Simulation summary

1. Al₂SiO₅-on-GaN heterostructure with (0001) substrate orientation, Ga atom (bonded to 1 H at 1.83 Å and 4 N at 1.96 to 2.02 Å; bonded to the added H; 4.2 Å into the GaN from the interface at the N face (000-1) of GaN) at interstitial H (charge -1; 4.9 Å into the GaN from the interface at the N face (000-1) of GaN) in a stack: DFT-HSE06 (remark: one small model of the interface) IAO partial charge on Ga in the ground state 0.82 e
2. Al₂O₃-on-Al₀.₂₅Ga₀.₇₅N heterostructure with (0001) substrate orientation, Ga atom (bonded to 3 N at 1.95 to 1.97 Å; 1.9 Å from the defect's centre; 3.5 Å into the Al0.25Ga0.75N from the interface at the Ga face (0001) of Al0.25Ga0.75N) at an N vacancy (charge +1; 4.0 Å into the Al0.25Ga0.75N from the interface at the Ga face (0001) of Al0.25Ga0.75N) in a stack: DFT-HSE06 (remark: one small model of the interface; the glass has partly ordered) IAO partial charge on Ga in the ground state 0.61 e